Task: estimate the PBEsol result for a neutral Ni vacancy in Cu2NiSnO4 (space group P2/m) (32-atom cell, from the pure elements).
Answer: E_form 0.74 eV

Task: estimate the PET-OMat-S (machine-learned potential) result for a neutral vacant sodium site in sodium gadolinium sulfide (space group R-3m) (28-atom cell, μi = μi(pure element)).
Answer: E_form 2.89 eV

Task: estimate the LDA result for neutral interstitial silver in Cu3AgSr2P4 (space group P-4m2) (30-atom cell, μi = μi(pure element)) (remark: doubtful: it includes the strain energy of another functional's geometry).
Answer: E_form 1.41 eV

Q: What does PBEsol give for a neutral vacant tellurium site (site 4 of 6) in GaIn6Te6Se (space group Cm) (42-atom cell, μi = μi(pure element)) (remark: doubtful)?
A: The E_form is 1.18 eV.

Task: estimate the PBEsol result for a neutral Ir vacancy (next to 11 Ir and 1 Nb) in NbIr8 (space group I4/mmm) (27-atom cell, Nb-rich).
Answer: E_form 2.53 eV

Q: What does r²SCAN-L give for a neutral hydrogen interstitial in Hf6N5 (space group C2/m) (33-atom host supercell, N-rich regime) (remark: doubtful: it includes the strain energy of another functional's geometry)?
A: The E_form is -0.20 eV.

Task: estimate the TM result for a neutral Ta-on-Nb antisite (site 2 of 3) in TaNb3N4 (space group Amm2) (24-atom cell, from the pure elements) (remark: doubtful: it includes the strain energy of another functional's geometry).
Answer: E_form 0.05 eV

Q: What does PBEsol give for a neutral sulfur antisite on the boron site in CuBSSe (space group I212121) (32-atom cell, μi = μi(pure element))?
A: The E_form is 2.97 eV.

Q: What does HSE06 give for a neutral vacant aluminum site in AlRu2Ta3 (space group P4/mmm) (24-atom cell, μi = μi(pure element)) (remark: doubtful: it includes the strain energy of another functional's geometry)?
A: The E_form is 3.06 eV.

Task: estimate the HSE06 result for a neutral Mg interstitial in Mg2AgO6I (space group R3) (40-atom cell, from the pure elements) (remark: doubtful: it includes the strain energy of another functional's geometry).
Answer: E_form -2.38 eV

Q: What does r²SCAN give for neutral interstitial sulfur in In2Na2SiS6 (space group Cc) (44-atom cell, μi = μi(pure element))?
A: The E_form is 1.00 eV.

Task: estimate the PBEsol result for a neutral vacant silicon site (site 1 of 6) in Si6Ge5Sn (space group Pm) (24-atom cell, μi = μi(pure element)).
Answer: E_form 2.41 eV

Task: estimate the PBEsol result for a neutral vacant antimony site in Au5SiSb (space group P4/mmm) (28-atom cell, μi = μi(pure element)) (remark: doubtful).
Answer: E_form 0.66 eV

Task: estimate the r²SCAN+SOC result for a neutral vacant lanthanum site (next to 5 Cl and 1 In) in InLa4Cl5 (space group C2/m) (30-atom cell, μi = μi(pure element)) (remark: doubtful: it includes the strain energy of another functional's geometry).
Answer: E_form 0.98 eV

Task: estimate the PBEsol result for a neutral palladium antisite on the hafnium site in Pd6FeHf (space group P4/mmm) (32-atom cell, μi = μi(pure element)).
Answer: E_form 3.59 eV

Task: estimate the PBEsol result for a neutral vacant copper site in KH3Cu2Se2O10 (space group C2/m) (36-atom cell, μi = μi(pure element)).
Answer: E_form 2.33 eV

Q: What does HSE06 give for a neutral vacant gold site in Au2V3 (space group I4/mmm) (25-atom host supercell, Au-rich regime) (remark: doubtful: it includes the strain energy of another functional's geometry)?
A: The E_form is 1.67 eV.

Q: What does PET-OMat-S (machine-learned potential) give for a neutral vacant sulfur site (site 1 of 4) in ZnCd5S4Se2 (space group P3m1) (36-atom cell, μi = μi(pure element))?
A: The E_form is 2.80 eV.

Task: estimate the PBEsol result for a neutral Co vacancy in BaMg2LaCo (space group P4/mmm) (30-atom cell, from the pure elements).
Answer: E_form -0.01 eV

Q: What does r²SCAN give for a neutral niobium antisite on the rhodium site in RhNbSi (space group Pnma) (24-atom cell, μi = μi(pure element))?
A: The E_form is 2.18 eV.

Q: What does r²SCAN give for a neutral Y-on-Pd antisite (3-fold site) in Y2Pd6P3 (space group P31m) (33-atom cell, from the pure elements)?
A: The E_form is 0.09 eV.

Task: estimate the PBEsol result for a neutral vacant nitrogen site (site 3 of 6) in In7N6As (space group P1) (28-atom cell, μi = μi(pure element)).
Answer: E_form 1.31 eV

Task: estimate the HSE06 result for a neutral O interstitial in Zr6CoSi2 (space group P31m) (27-atom cell, from the pure elements) (remark: doubtful: it includes the strain energy of another functional's geometry).
Answer: E_form -4.15 eV

Q: What does PBEsol give for a neutral Fe vacancy (site 1 of 2) in ZnFePO5 (space group P-1) (32-atom cell, from the pure elements)?
A: The E_form is 2.57 eV.